First-principles data

amorphous Si3N4 with 4.3 NH2 and 4.3 NH per nm², etch step (*N)SiF3 + HF(g) + HF(g) → *NH + HF(g) + SiF4(g) (HF breaking the last Si-N back bond, with a second HF as the proton's relay; once the site has reacted with 2 HF), initial first coordination shell of one Si: F at 1.58, 1.58, 1.58 Å and N at 1.67 Å, in-plane cell area 1.16 nm²
functional: rev-vdW-DF2//r2SCAN+rVV10
remark: not checked against measurements; a proton is already shared or passed in the adsorbed state; one patch of a glass that a learned potential made; one site of one small amorphous model; the surface is metastable, as it has a lower form
total adsorption energy of both molecules before reaction, negative if bound: -1.66 eV

amorphous SiO2 with 2.1 OSiMe3 and 2.1 OH per nm², etch step (*O)3Si(OSi(CH3)3) + HF(g) + H2O(g) → (*O)2SiF(OSi(CH3)3) + *OH + H2O(g) (HF breaking the Si-O back bond, with H2O as the proton's relay), at the Si that starts bonded to O at 1.59, O at 1.61, O at 1.65 and O at 1.65 Å, whose 1.61 Å bond breaks, 1.45 nm² cell
functional: r2SCAN+rVV10
remark: not checked against measurements; one patch of a glass that a learned potential made; one site of one small amorphous model
total adsorption energy of the two co-adsorbed reactants (negative for exothermic adsorption): -1.21 eV
ΣE(isolated products) − ΣE(isolated reactants): -0.25 eV
reaction energy E_rxn (separated reactants to separated products, best of the sites sampled): -1.52 eV
ΔE_rxn from isolated reactants to adsorbed products (before desorption): -0.74 eV